With r2SCAN+U, we obtain for orthorhombic La₃VO₆ [#36] a bulk modulus B0 of 120 GPa.